Calculated properties

According to r²SCAN, a neutral Pt vacancy in Sr3PtZn2 [Pnma] has a net moment change per monovacancy (ΔM_vac) of 0.00 μ_B.

At the r²SCAN level, a single phosphorus impurity atom in Ti3GaC2 [P63/mmc] shows an E_sol(P) of -1.81 eV, a ΔH_sol(P) at saturation of 0.25 eV and a change in crystal volume on incorporating a single phosphorus impurity of -4.5 Å^3.

At the r²SCAN+rVV10 level, scheelite-type LaAsO4 shows a magnetization M of 0.00 μB/atom.

At the r²SCAN level, the (100) surface of Fe2AlO4 spinel [Fd-3m] (remark: on (100), next to Fe and O) shows a r²SCAN barrier height ΔE‡ for dissociating adsorbed H2 of 0.45 eV, a r2SCAN H2(g) dissociative chemisorption barrier of 0.28 eV, a r2SCAN dissociative adsorption energy of H2 (adjacent fragments) of 0.20 eV and a DFT-r2SCAN transition-state energy for bond cleavage in H2 of 0.28 eV.

According to r²SCAN, alpha-GdC2 has a modulus of rigidity of 45 GPa and a modulus of elasticity in tension of 120 GPa.

At the r²SCAN+U level, Sc2GaVO6 [Ibca] shows a modulus of rigidity of 81 GPa and a modulus of elasticity in tension of 214 GPa.

At the r²SCAN level, Nb4O5 [P42/nmc] shows a crystal density of 7.02 g/cm3, an energy above the convex hull of competing phases of 14 meV/atom and an E_coh of 6.85 eV atom⁻¹.

According to r²SCAN, AlSiCN [P3m1] has a clamped-ion permittivity ε∞ computed with the r2SCAN functional of 5.36.

At the HSE level, In8W(PF6)7F6 [P-1] shows a calculated bandgap energy of 2.20 eV.

According to r²SCAN, the (201) facet of Ti2MoB2 [P4/mbm] has a workfunction of 4.20 eV.

At the r²SCAN level, the (011) facet of LiCN [Pnma] shows a γ_surf of 0.16 J/m^2.

At the r²SCAN level, TiTa2B4 [Immm] shows a K0 of 286 GPa.

According to r²SCAN, the neutral point defect V_Cd in Mg5Au2Cd4 [C2/m] (Cd-rich limit) has an E_form of 0.42 eV.

According to r²SCAN, the (10-13) facet of C40 TaSi2 [P6422] has a workfunction of 4.73 eV. In the lab, TaSi2 (P6222) shows a work function of 4.71 eV (298 K).

According to r²SCAN+rVV10, ordered Mg0.75Hg0.25Te [R3m] has a calculated minimum vertical gap between the valence and conduction bands of 1.09 eV.

At the r²SCAN level, Y3MgN2 [P63/mmc] shows a calculated bandgap energy of 0.00 eV.